Crystal; Symmetry; System; Functional; Remark; Result
LaIrPtGa₂; Cmme, No. 67; substitutional Zn on the Ga site (5-fold site), 1 out of 12; DFT-HSE06; -; DOS near E_F (about ±0.4 eV) 0.371 states/eV per atom
B₅P₂AsSb₂; P1, No. 1; -; rSCAN; -; conduction-band effective mass 0.29 m_e
HfSTe; P2₁/m, No. 11; isolated sheet, 1L; r2SCAN+D3(BJ); -; calculated minimum vertical band gap 0.562 eV
Y₄As₃Sb; Cmmm, No. 65; substitutional Te on the As site (site 1 of 2), 1 out of 12; DFT-r2SCAN; -; DOS near E_F (about ±0.4 eV) 0.120 states/eV per atom
Rb₂PbZnF₆; Fm-3m, No. 225; substitutional Cl on the F site, 1 out of 24; SevenNet-0+D3(BJ) (machine-learned potential); -; ΔE_sub 1.85 eV
V₃Ni₂; Fmmm, No. 69; -; DFT-r2SCAN; doubtful: the cells may differ in a second way, such as a distortion that only some of them made, so their differences needn't come from the stated change; lattice parameter b 3.719 Å
DyBiV₂O₈; I-4m2, No. 119; -; DFT-PBEsol; -; formation enthalpy -2.51 eV/atom
Cd₆HgSe₇; R3m, No. 160; neutral Se vacancy defect (site 1 of 7), relative to the pure elements, supercell of 42 atoms; DFT-r2SCAN; -; E_f 3.02 eV
CaAg₂Cu₉; C2/m, No. 12; -; DFT-HSE06; -; DOS near E_F (about ±0.4 eV) 0.259 states/eV per atom
RbMgCrBr₆(11-20) surface; P312, No. 149; t_film = 10.0 Å; HISS; -; E_vac − E_VBM 7.83 eV
TiCoAl; Cmcm, No. 63; neutral Al vacancy defect, 36-atom supercell; BEEF-vdW; -; DOS near E_F (about ±0.4 eV) 0.885 states/eV per atom
Ti4NiGe3; I4/mcm; (101) surface, 11.0 Å film; HISS; doubtful; work function 3.96 eV
VMnGa; I4mm, No. 107; neutral Ga vacancy defect, 27-atom supercell; DFT-HSE06; -; DOS near E_F (about ±0.4 eV) 0.489 states/eV per atom
TiCoNiZn; F-43m; neutral Zn vacancy, 32-atom cell, from the pure elements; DFT-HSE06; doubtful: it includes the strain energy of another functional's geometry; E_f 2.19 eV
V₂Se₃(010) surface; Cm, No. 8; t_film = 5.2 Å; DFT-PBEsol; -; γ_surf 0.37 J/m2
Zn4SSe2Te; R3m; -; MACE-MPA-0 (machine-learned potential); -; formation enthalpy -0.65 eV/atom